DFT results

perovskite-type BaTiO₃ in which lanthanum replaces 4 of the barium atoms and scandium replaces 4 of the titanium atoms in 8 formula units, one SQS cell, fully relaxed to zero stress, Cc symmetry, pseudocubic axes with a ≤ b ≤ c, single domain at 0 K, constant strain / LDA (remark: the same calculation in r2SCAN+rVV10 missed its lab check; the field probably drives it into or near another form; the cell is polar, so this may be a frozen ferroelectric's response) / b-axis large-signal dielectric constant κ for a ±1 MV/cm field swing 111 / ΔP_b at 1 MV/cm (stiffer polarity) 4.42 μC cm⁻² / b-axis energy storage density (ESD) at 1 MV/cm in the stiffer sense 2.15 J/cm³ / induced polarisation along the b axis at 1 MV/cm (softer polarity) 15.12 μC cm⁻² / stored energy density U under an electric field of 1 MV/cm in the more polarizable sense along b 8.91 J/cm³